compound; symmetry; case; theory; remark; calculated band gap [eV]
InBP2; P-4m2, No. 115; -; LAK; -; 0.80
In2PAs (110) surface; I-42d, No. 122; 8.5 Å thick film; GGA-PBEsol; -; 1.06
CaMg2Sb2 (0001) surface; P-3m1, No. 164; 22.7 Å thick film; RPBE; -; 1.12
Ti2MoWFe8; P3m1, No. 156; -; optB88-vdW; doubtful; 0.00
CdV2O6 (010) surface; C2/m, No. 12; 3.6 Å thick film; PBE+D2; -; 2.58
Si2GeC; I2_12_12_1, No. 24; -; GFN1-xTB (tight binding); -; 0.98
Cu; -; (0001) film, about 10 Å thick, with Au for the outermost Cu; GGA-PBEsol; -; 0.00
AlGa2B3N6; Cm, No. 8; -; GGA-PBEsol; -; 2.88